## neutral Sr atom interacting with a neutral Re atom in vacuum, lowest state found, E(AB) − E(A) − E(B)
scalar-relativistic MP2 results
remark: not checked against measurements; lacks spin-orbit coupling, which matters here
potential energy of interaction with the atoms 1.1 Å apart: 142.1 eV
potential energy of interaction with the atoms 1.2 Å apart: 90.03 eV
potential energy of interaction with the atoms 1.3 Å apart: 57.44 eV
potential energy of interaction with the atoms 1.4 Å apart: 36.36 eV
potential energy of interaction with the atoms 1.5 Å apart: 22.61 eV
potential energy of interaction with the atoms 1.8 Å apart: 5.278 eV

## α-cristobalite SiO$_2$ cut along the (101) plane and hydroxylated to 4.9 Q³ Si–OH groups per nm², etch step (*O)3SiCl + HF(g) → (*O)3SiF + HCl(g) (HF replacing Cl), simulation cell of 1.63 nm²
RPBE//r2SCAN+rVV10 results
remark: not checked against measurements
pre-reaction adsorption energy (negative = favorable): -0.41 eV
E$_{rxn}$ (non-interacting products minus non-interacting reactants): -0.58 eV
energy of reaction from infinitely separated reactants to surface-bound products prior to desorption: -0.66 eV
E$_{des}$ of the gaseous product: 0.07 eV